1. Ag1 Ca2 Zn1(103) surface (P4/mmm): r²SCAN+rVV10 (remark: perhaps lowered by a distortion) γ_surf 0.91 J/m^2
2. Ba1 Er2 Te4 (Pnma): the study of doping limits (r²SCAN+rVV10, against HSE06's band edges) n-type doping limit (E_CBM − EF) -0.92 eV, p-type Fermi-level pinning energy above the valence-band maximum -0.63 eV, doping limit (lesser of n-type and p-type) -0.92 eV
3. IGZO (R3m): r²SCAN+rVV10 bulk modulus K 185 GPa
4. Mg2Pd5Pt4 (P-1): r2SCAN magnetic moment 0.00 μ_B/atom
5. Fe2 Lu1 Si2(105) surface (I4/mmm): r2SCAN WF 3.73 eV
6. ordered Hf0.5Zr0.5O2 (P2_1/c): r²SCAN, of the electrons alone, at long wavelengths optical birefringence 0.127, refractive index 2.126
7. B6 Ba1 Ni12 (R-3m), O interstitial (O_i): r2SCAN single-atom oxygen binding energy in the host 0.93 eV, volume change on inserting one O atom 8.1 Å3, change in the cell's net magnetic moment due to a single oxygen interstitial 0.00 μB
8. Co5 Ga6 Mn1(100) surface (Immm): r2SCAN WF 4.71 eV
9. Au1 Ga1 Zn1(111) surface (F-43m): r2SCAN (remark: on the Ga side of (111), next to Au and Ga) DFT-r2SCAN reaction barrier for H2 dissociation starting from the free molecule and clean surface 0.94 eV, r²SCAN co-adsorption energy of adjacent H2 fragments 0.36 eV, r2SCAN transition-state energy for H2 dissociation 0.94 eV
10. Mg2 O12 Zr5 (P1): r2SCAN formation energy per atom -3.55 eV per atom
11. thallium arsenic selenide (R3m): r2SCAN crystal density 7.28 g/cm3, formation energy with respect to competing phases 7 meV/atom, cohesive energy (E_coh) 2.77 eV per atom; vs observed: density 7.7 g/cm³
12. tetragonal BaO2 (I4/mmm): HSE06 calculated bandgap 3.82 eV